DFT results

Hf3Ge2 [P4/mbm], Co substituting for Hf (6-fold site), 16.7% Co; PBEsol; density of electronic states g(E) within roughly 0.4 eV on either side of the Fermi level: 0.612 states/eV per atom
Pt5B2 [P-1]; r2SCAN+SOC; density of electronic states g(E) within roughly 0.4 eV on either side of the Fermi level: 0.380 states/eV per atom
MgInVCl6 [P312], neutral missing chlorine atom, 27-atom supercell; HSE06; density of electronic states g(E) within roughly 0.4 eV on either side of the Fermi level: 0.117 states/eV per atom; spin polarisation of the electronic states near the Fermi level: 100 %; net spin magnetisation per cell: 7 μB; maximum local spin moment: 2.485 μB
TiCl2 [R3m]; LDA (VWN); computed minimum vertical band gap: 1.011 eV
Zr3InB [Pm-3m], carbon substitutional on boron, doped with 12.5% carbon; r²SCAN; a-axis lattice constant: 4.646 Å; average distance from the dopant site to its 6 nearest neighbors: 2.295 Å; relative change in volume per atom: -0.734 %
AuInBi [P3m1], (11-20) surface, 4.7 Å film; MACE-MPA-0 (machine-learned potential); E_surf: 0.40 J m-2
Cs2Cd2SPo2 [C2/m], (010)-oriented surface, film 11.8 angstroms in thickness; r2SCAN+rVV10; ionization energy: 4.70 eV
MgZn7SSe7 [Cm]; MACE-MPA-0+D3(BJ) (machine-learned potential); enthalpy of formation: -0.77 eV atom⁻¹
Cs2V5O13 [I4mm]; HISS; computed electronic gap between occupied and empty levels: 3.307 eV; maximum local spin moment: 0.748 μB
K2SrZn2S4 [C2/m], neutral strontium-on-potassium antisite defect, pure-element reservoirs, 27-atom supercell; PBEsol; formation enthalpy: 0.21 eV
Sc3Hf3Ti2N8 [R-3m]; BLYP; density of electronic states g(E) within roughly 0.4 eV on either side of the Fermi level: 0.337 states/eV per atom
TaW5 [C2/m], (110) surface, 9.0 Å film; r2SCAN+SOC; work function Φ: 4.12 eV